Calculated properties

r²SCAN gives LiZn3 (Imm2) a formation energy of -0.12 eV per atom.